Computed values

interstitial Au in amorphous La2O3, q = 0, ensemble mean over amorphous models, lowest-energy site in each by DFT (r2SCAN) (remark: this method missed its lab check; a learned potential made the glass; charge or spin leaves the guest in some cells) -> distance from Au to its nearest neighbor 2.09 Å
wurtzite AlN (P6_3mc), Ge_Al-Be_Al, lowest-energy configuration for each charge state by DFT (r2SCAN) (remark: its two charges lie on unlike sites or axes; one charge would lose its carrier to a band; not checked against measurements) -> (+1/0) level relative to the valence band maximum -0.01 eV, pressure coefficient of the (+1/0) charge transition level with respect to the valence band edge -16 meV/GPa, pressure coefficient of E_C − ε(+1/0) 58 meV/GPa
lone Cl adatom on free-standing phosphorene-like (puckered) monolayer GeSe by rev-vdW-DF2 -> equilibrium charge state at midgap -1 e
Ni(CO) on the Al/Ni-terminated (110) surface of NiAl at an initial Al(CH3) coverage of 4.3 nm⁻², 0.94 nm² surface supercell by rev-vdW-DF2 -> d_min(Ni–Al), adsorbate Ni to surface Al 2.42 Å, shortest bond between an Ni atom of the adsorbate and an Ni atom of the surface 2.69 Å, length of the Ni–C bond in the adsorbed state 1.75 Å, length of the C–O bond in the adsorbed state 1.16 Å
TaP (I4_1md), freestanding 1.14 nm thick membrane with (001) surface orientation, made, asymmetric slab of 8 atomic layers, ordered F adlayer (9 atoms/nm²) on the Ta-terminated top surface, 300 K, transport along the higher-conductivity in-plane <100> direction by PBEsol on rescaled r2SCAN geometries (remark: not checked against measurements) -> Sharvin conductance per unit width 7.25 G₀/nm, ballistic conductance per unit area 0.496 ×10¹⁵ S/m², (G_bal/A)/(G_bal/A)_bulk 9.72, conductivity relative to bulk at the same constant relaxation time 8.20
bixbyite In2O3 (Ia-3), Li_In center, In site of C2 symmetry, q = +1, 1 unpaired e⁻, no free-carrier scattering, n_d = 1×10²⁰ cm⁻³, T = 300 K, RTA by HSE06 (partly with r2SCAN force constants) + T-matrix and Boltzmann transport (remark: the same calculation in r2SCAN missed its lab check on dopants that give free carriers; the defect's scattering is probably a little low; leaves out scattering by the defect's spin or reorientation; rough, as an atom is too loosely held to be harmonic) -> 50% accumulation frequency of the lattice thermal conductivity 1.2 THz, phonon MFP at 50% thermal conductivity accumulation 160 nm
single aluminum adatom at the B-type step edge, with its triangular microfacet, on magnesium (0001) by r2SCAN+rVV10 (remark: the adatom is metastable, as it's lower once it enters or rearranges the surface) -> relative energy of the lower-edge step site (terrace = 0) -1.020 eV
4H-SiC, pair made of vanadium incorporated on the silicon sublattice and phosphorus incorporated on the carbon sublattice, 4H polytype, charge +2, C3v symmetry, atom: the defect's P, with 3 Si and 1 V as neighbours by RPBE at r2SCAN's lattice -> highest single-atom vibrational wavenumber with all other atoms frozen 437 1/cm
CH2CNH adsorbed on Al/Cu-terminated η2-CuAl(001) (axes b < c < a) by rev-vdW-DF2 -> d_min(C–Al), adsorbate C to surface Al 2.06 Å, d_min(N–Al), adsorbate N to surface Al 1.94 Å, length of the C–H bond in the adsorbed state 1.10 Å, internal C-C bond length of the adsorbate 1.43 Å, length of the C–N bond in the adsorbed state 1.35 Å, length of the N–H bond in the adsorbed state 1.03 Å
clean (100) face of germanium with p(2×2)-ordered buckled dimers, band of the antisymmetric C-H stretch of CH3 bonded to N (the lower in wavenumber of 2 such; one mode per cell) at the reacting site after the step Hf(NEtMe)4 → Hf(NEtMe)3* + NEtMe*, 1.3 nm² supercell by DFT (PBEsol) (remark: not checked against measurements; another conformer than in r2SCAN+rVV10; the product may have lower forms; rough, from few k-points) -> sum of the two in-plane components of the infrared intensity per cell 43 km/mol
cubic GaAs, H_i-Zn_Ga, in the q = 0 charge state by DFT (r2SCAN) (remark: such values missed their lab check; one k-point can split like atoms by about 0.3 eV) -> As 3d initial-state CLS (binding-energy scale, perfect-crystal reference) of one atom at a distance of 2.5 Å from the defect centre 0.42 eV, As 3d initial-state CLS (binding-energy scale, perfect-crystal reference) of one atom at a distance of 2.6 Å from the defect centre -0.23 eV, mean initial-state As 3d binding energy shift of 2 atoms at 2.7 Å from the defect centre, relative to the pristine crystal -0.23 eV
wurtzite ZnO (P63mc), Ag on Zn's site next to N on O's site, charge -1, spin 1/2, about C3v symmetry, nucleus: O with 3 Zn at 1.92 to 1.93 Å and 1 Ag at 2.25 Å, 3.59 Å from the atom with the most spin, mean of 3 alike by r2SCAN on HSE06 geometries (remark: in a test radical the isotropic part was over 25% off the all-electron value) -> isotropic ¹⁷O HFCC -9.34 MHz, ¹⁷O dipolar hyperfine coupling T (A∥ = a_iso + 2T) -5.74 MHz